Computed values

Formula  Space group  Case  Theory  Result
Ga2AlAsSb2(010) surface  #44  4.2 Å film  WC  theoretical smallest direct gap 1.159 eV
Ba2TiSnO6  #225  -  PBE  density 6.477 g/cm³; mean distance to the nearest neighbour 2.187 Å; lattice constant a 8.198 Å; mean distance from Ba to its 4 nearest neighbours 2.899 Å
ordered AlAs0.5Sb0.5(11-20) surface  #160  12.6 Å film  PET-OMAD-S (machine-learned potential)  surface energy 0.61 J/m²
NbWMo2S8  #1  -  GFN1-xTB (tight binding)  density of states within about 0.4 eV of the Fermi level 0.316 states/eV per atom